First-principles data

Calculations on the (F_Te + V_Cd) complex in cadmium(II) telluride (CdTe) (charge +1, Cs symmetry) with r2SCAN (remark: the structure may be metastable in r2SCAN) yield an average F–Cd bond length (2 bonds of the defect F, 64-site supercell, single k-point) of 2.191 Å and a net μ_spin of 0 μ_B.